Calculated properties

| Compound | Case | Theory | Remark | Result |
|---|---|---|---|---|
| oxidation reaction of Ge(SiH3)3-SiH3 (cluster representation of SiGe) at its Ge–Si bond with the aqueous H2O2/F⁻ system | 3 further explicit waters, etchant at 1 mol/L, its parts already together, a second alternative to the lowest path found, multistep oxidation | PBE0-D3(BJ)/SMD//B3LYP-D4 | this method missed its lab check; ωB97M-V's barriers for Ge and SiGe are far above those from measured etch rates | overall free-energy barrier ΔG‡ (25 °C, largest climb from the reactants or any earlier minimum) 84.0 kJ mol⁻¹ |
| Si–Ge bond cleavage in SiH2(GeH3)-GeH3 (a cluster model of SiGe) by F⁻ in aqueous solution | 2 further explicit waters, etchant at 1 mol/L, an alternative to the lowest path found, associative path | r2SCAN-D4/SMD//B3LYP-D4 | this method missed its lab check; rough, as a constrained structure stands in for a saddle; ωB97M-V's barriers for Ge and SiGe are far above those from measured etch rates | overall free-energy barrier ΔG‡ (25 °C, largest climb from the reactants or any earlier minimum) 59.4 kJ mol⁻¹ |
| hydrolytic Ge–N bond scission by H2O in aqueous solution (oxidised germanium nitride surface modelled as a GeF3-NH2 cluster) | 3 further explicit waters, in pure water, associative path | PBE0-D3(BJ)/SMD//B3LYP-D4 | this method missed its lab check | overall free-energy barrier ΔG‡ (25 °C, largest climb from the reactants or any earlier minimum) 75.8 kJ mol⁻¹; log10 of the per-bond transition state theory rate in s⁻¹ at 25 °C in pure H2O -0.5 |
| the aqueous cleavage of the Si-C bond of Si(OH)F2-CH3 (a cluster model of a low-k organosilicate) by two HF | 3 further explicit waters, etchant at 1 mol/L, its parts already together, associative path | PBE0-D3(BJ)/SMD//B3LYP-D4 | this method missed its lab check; B3LYP-D4 and ωB97M-V disagree, so the saddle may be misplaced | overall free-energy barrier ΔG‡ (25 °C, largest climb from the reactants or any earlier minimum) 150.0 kJ mol⁻¹; log₁₀(k_TST/s⁻¹) per bond (25 °C, [preassociated etchant] = 1 M) -13.5 |
| aqueous Si-O scission with HF2⁻ as the etching species (Si(OH)3-OSi(OH)2F cluster for SiO2) | 3 further explicit waters, etchant at 1 mol/L, an alternative to the lowest path found, associative path | LC-ωPBE-D3(BJ)/SMD//B3LYP-D4 | this method missed its lab check | overall free-energy barrier ΔG‡ (25 °C, largest climb from the reactants or any earlier minimum) 52.8 kJ mol⁻¹ |
| cleavage of the Si–C bond in Si(OSiH3)(OH)2-CH3, a molecular model of low-k organosilicate glass, by aqueous H3PO4 | 3 further explicit waters, etchant at 1 mol/L, an alternative to the lowest path found, dissociative path | LC-ωPBE-D3(BJ)/SMD//B3LYP-D4 | this method missed its lab check; rough, as a constrained structure stands in for a saddle | overall free-energy barrier ΔG‡ (25 °C, largest climb from the reactants or any earlier minimum) 182.1 kJ mol⁻¹ |
| aqueous In-N scission with HCl as the etching species (In(OH)2(H2O)-NH2 cluster for InN) | 3 further explicit waters, etchant at 1 mol/L, its parts already together, a path on which the metal first binds the new group | LC-ωPBE-D3(BJ)/SMD//B3LYP-D4 | this method missed its lab check; the metal has fewer neighbors than in many solids, so may react far more easily than its film; the metal may hold too few waters; ωB97M-V's barriers on metals are below measured ones | overall free-energy barrier ΔG‡ (25 °C, largest climb from the reactants or any earlier minimum) 50.9 kJ mol⁻¹; log₁₀(k_TST/s⁻¹) per bond (25 °C, [preassociated etchant] = 1 M) 3.9 |
| aqueous reaction TiF3-OSi(OH)3 + F⁻ (Ti–O cleavage, Ti silicate cluster model) | 3 further explicit waters, etchant at 1 mol/L, a path on which the metal first binds the new group | LC-ωPBE-D3(BJ)/SMD//B3LYP-D4 | this method missed its lab check; the metal has fewer neighbors than in many solids, so may react far more easily than its film; the metal may hold too few waters; ωB97M-V's barriers on metals are below measured ones; forms with a further bridge, which can be much lower, were left out | overall free-energy barrier ΔG‡ (25 °C, largest climb from the reactants or any earlier minimum) 39.6 kJ mol⁻¹; log10 of the per-bond transition state theory rate in s⁻¹ at 25 °C in 1 M etchant 5.9 |
| the aqueous cleavage of the Si-Si bond of Si(OH)2-Si on an edge of a ten-atom cage cut from silicon and capped with H, as on a (100) face (a cluster model of silicon) by OH⁻ with N(CH3)4⁺ | 3 further explicit waters, etchant at 1 mol/L, its parts already together, associative path | ωB97M-V/C-PCM//B3LYP-D4 | this method missed its lab check | overall free-energy barrier ΔG‡ (25 °C, largest climb from the reactants or any earlier minimum) 58.4 kJ mol⁻¹; log₁₀(k_TST/s⁻¹) per bond (25 °C, [preassociated etchant] = 1 M) 2.6 |
| the aqueous oxidation of the Ge-H bond of GeH(GeH3)2-H (a cluster model of germanium) by Cl2 | 3 further explicit waters, etchant at 1 mol/L, one-step oxidation | ωB97M-V/C-PCM//B3LYP-D4 | this method missed its lab check; rough, as its top isn't a saddle; ωB97M-V's barriers for Ge and SiGe are far above those from measured etch rates | overall free-energy barrier ΔG‡ (25 °C, largest climb from the reactants or any earlier minimum) 44.1 kJ mol⁻¹; log10 of the per-bond transition state theory rate in s⁻¹ at 25 °C in 1 M etchant 5.1 |
| W–N bond cleavage in WO2(OH)-NHWO2OH (a cluster model of an oxidized tungsten nitride surface) by HF in aqueous solution | 3 further explicit waters, etchant at 1 mol/L, a path on which the metal first binds the new group | PBE0-D3(BJ)/SMD//B3LYP-D4 | this method missed its lab check; the metal has fewer neighbors than in many solids, so may react far more easily than its film; the metal may hold too few waters; ωB97M-V's barriers on metals are below measured ones; forms with a further bridge, which can be much lower, were left out | overall free-energy barrier ΔG‡ (25 °C, largest climb from the reactants or any earlier minimum) 14.9 kJ mol⁻¹; log10 of the per-bond transition state theory rate in s⁻¹ at 25 °C in 1 M etchant 10.2 |
| the aqueous cleavage of the Si-H bond of Si-H on the dimer of a nine-atom cage cut from Si(100) and capped with H (a cluster model of silicon) by OH⁻ with N(CH3)4⁺ | 3 further explicit waters, etchant at 1 mol/L, its parts already together, associative path | LC-ωPBE-D3(BJ)/SMD//B3LYP-D4 | this method missed its lab check | overall free-energy barrier ΔG‡ (25 °C, largest climb from the reactants or any earlier minimum) 70.7 kJ mol⁻¹; log₁₀(k_TST/s⁻¹) per bond (25 °C, [preassociated etchant] = 1 M) 0.4 |